{"formula": "GeI2⁺ formation from gas-phase GeOI2 (e⁻ + GeOI2 → GeI2⁺ + O + 2e⁻)", "xc": "CCSD(T)//ωB97X-D3(BJ)", "remark": "not checked against measurements", "thermochemical threshold energy at 0 K [eV]": 12.60}